Task: estimate the DFT (PBEsol) result for the (100) surface plane of Ni2Zr5 (No. 15) (7.6 Å thick).
Answer: γ_surf 2.02 J/m²